DFT results

adsorbed SiH2I2 → adsorbed SiHI2 + adsorbed H on Ni/Si-terminated NiSi(111) bearing 0.6 iPr-dad ligands per nm², 1.54 nm² cell, iPr-dad: 1,4-diisopropyl-1,4-diazabutadiene
functional: RPBE//rev-vdW-DF2
remark: an adsorbed state may be short-lived; a lower path, on which other bonds change too, may exist; further bonds break past the saddle
activation barrier from the adsorbed reactant: 1.26 eV

CH3CH2I* dissociation to CH2CH2I* + H* on CO/Rh(111) with 9.9 CO species/nm², 1.01 nm² of surface per periodic cell
functional: RPBE//rev-vdW-DF2
remark: the reactant is unbound in this method, so this means little
activation barrier from the adsorbed reactant: 1.95 eV

the reaction MoH2Cp2* → MoH2(Cp)* + (Cp)* on Mo(110) precovered with 11.4 H per nm², 1.75 nm² cell
functional: optB88-vdW//rev-vdW-DF2
remark: the same calculation in rev-vdW-DF2 missed its lab check on clean surfaces' barriers; an adsorbate's ring lies on the surface, and has nearly left its metal; an adsorbed state may be short-lived
activation barrier from the adsorbed reactant: 0.15 eV

the reaction PF3* → PF2* + F* on Al/Ru-terminated RuAl(110)
functional: RPBE//rev-vdW-DF2
activation barrier from the adsorbed reactant: 0.76 eV
energy of the transition state relative to the gas-phase reactant: -0.74 eV